- tetragonal CaMgS2 (P4/mmm), +3.6% equibiaxial strain in (001), other strain components zero: LC-ωPBE computed direct gap Eg,dir 7.892 eV